According to DD-r²SCAN, an arsenic atom occupying a nitrogen lattice site in β-trisilicon tetranitride (N site type: 3 × Si at mean 1.73 Å, spin polarization 0 μB at q = +2 and 1 μB at q = +1) (remark: one charge is never the lowest (negative U); such values missed their lab check) has a vertical emission energy if radiative (electron capture at charge +2) of 2.88 eV, a vertical photoionization energy (electron release from charge +1) of 6.18 eV, a vertical emission energy if radiative (hole capture at charge +1) of 0.77 eV and a vertical photoionization energy (hole release from charge +2) of 4.07 eV.

At the HISS level, a missing nitrogen atom paired with a scandium atom occupying a gallium lattice site in GaN (gallium mononitride) (total magnetic moment 0 μB for q = +3 and 1 μB for q = +2, metastable configuration at q = +2) (remark: the pair isn't bound at some charges; such values missed their lab check) shows a vertical emission energy if radiative (electron capture at charge +3) of 2.07 eV and a vertical photoionization energy (hole release from charge +3) of 1.99 eV.

According to DD-r²SCAN, a ruthenium atom occupying a zirconium lattice site in monoclinic zirconium oxide (total magnetic moment 1 μB for q = -3 and 0 μB for q = -4, metastable configuration at q = -3) (remark: one charge is never the lowest (negative U); a lower electronic state was found; the host also self-traps holes; such values missed their lab check) has a vertical emission energy if radiative (hole capture at charge -4) of 3.42 eV.

According to HISS, an iron atom occupying a silicon lattice site in alpha-quartz silicon(IV) oxide (total spin moment of 5 μB in the -1 charge state and 4 μB in the -2 charge state) (remark: such values missed their lab check) has a vertical emission energy if radiative (electron capture at charge -1) of 0.24 eV, a vertical photoionization energy (electron release from charge -2) of 2.76 eV, a vertical emission energy if radiative (hole capture at charge -2) of 6.22 eV and a vertical photoionization energy (hole release from charge -1) of 8.74 eV.

At the HISS level, an osmium atom occupying a hafnium lattice site in monoclinic hafnium dioxide (P2_1/c, No. 14) (total magnetic moment 1 μB for q = -3 and 0 μB for q = -4, metastable configuration at q = -3) (remark: one charge is never the lowest (negative U); such values missed their lab check) shows a vertical emission energy if radiative (electron capture at charge -3) of 0.45 eV and a vertical photoionization energy (electron release from charge -4) of 2.49 eV.

At the r²SCAN level, the boron interstitial in 4H-carborundum (P6_3mc, No. 186) (total spin moment of 1 μB in the +2 charge state and 0 μB in the +1 charge state) (remark: such energies were too low in their lab check) shows a vertical emission energy if radiative (electron capture at charge +2) of 1.02 eV, a vertical photoionization energy (electron release from charge +1) of 2.09 eV, a vertical emission energy if radiative (hole capture at charge +1) of 0.51 eV and a vertical photoionization energy (hole release from charge +2) of 1.59 eV.

At the HISS level, the carbon interstitial paired with a substitutional gallium impurity in Si (elemental silicon) (total magnetic moment 1 μB for q = 0 and 0 μB for q = -1, metastable configuration at q = 0) (remark: such values missed their lab check) shows a vertical emission energy if radiative (electron capture at charge 0) of 0.39 eV, a vertical photoionization energy (electron release from charge -1) of 0.67 eV, a vertical emission energy if radiative (hole capture at charge -1) of 0.76 eV and a vertical photoionization energy (hole release from charge 0) of 1.03 eV.

At the DD-r²SCAN level, a manganese atom occupying a gallium lattice site in InGaZnO4 (indium gallium zinc oxide) (P2/m, No. 10) (cation-ordered cell, M = 2 μB at charge +2, M = 3 μB at charge +1) (remark: such values missed their lab check) shows a vertical emission energy if radiative (electron capture at charge +2) of 2.28 eV and a vertical photoionization energy (hole release from charge +2) of 1.80 eV.

According to HSE, the hydrogen interstitial in cubic diamond (carbon) (total spin moment of 0 μB in the +1 charge state and 1 μB in the 0 charge state) (remark: such energies were too low in their lab check) has a vertical emission energy if radiative (electron capture at charge +1) of 2.54 eV, a vertical photoionization energy (electron release from charge 0) of 4.00 eV, a vertical emission energy if radiative (hole capture at charge 0) of 1.30 eV and a vertical photoionization energy (hole release from charge +1) of 2.76 eV.

At the HSE level, a vacancy of O next to a vacancy of O in beta-Ga2O3 (C2/m) (on the O site with 3 Ga neighbours at a mean 1.87 Å and the O site with 3 Ga neighbours at a mean 1.87 Å, net spin 1 μB at charge +1 and 0 μB at charge 0, in a metastable form at charge +1) (remark: one charge is never the lowest (negative U); the host also self-traps holes; such energies were too low in their lab check) shows a vertical emission energy if radiative (hole capture at charge 0) of 0.76 eV and a vertical photoionization energy (hole release from charge +1) of 3.33 eV.

At the DD-r²SCAN level, a silicon atom occupying a nitrogen lattice site in AlN (aluminium nitride) (total spin moment of 2 μB in the +1 charge state and 1 μB in the 0 charge state) (remark: such values missed their lab check) shows a vertical emission energy if radiative (electron capture at charge +1) of 3.05 eV, a vertical photoionization energy (electron release from charge 0) of 4.66 eV, a vertical emission energy if radiative (hole capture at charge 0) of 1.99 eV and a vertical photoionization energy (hole release from charge +1) of 3.60 eV.